{"formula": "orthorhombic lanthanum titanium trioxide", "sg": "Pnma", "case": "Sr_La, site fraction 1/8", "xc": "r²SCAN", "N(E) within ~0.4 eV of E_F [states/eV per atom]": 0.445}
{"formula": "BaAg4Sb2", "sg": "P4_2/mnm", "xc": "vdW-DF2", "N(E) within ~0.4 eV of E_F [states/eV per atom]": 0.260}
{"formula": "Cr3Co5", "sg": "Cmmm", "xc": "PBEsol+SOC", "N(E) within ~0.4 eV of E_F [states/eV per atom]": 1.595, "highest spin magnetic moment among all atomic sites [μ_B]": 0.009}
{"formula": "Ti2CoNi2Si10", "sg": "R-3m", "xc": "vdW-DF-cx", "N(E) within ~0.4 eV of E_F [states/eV per atom]": 0.310}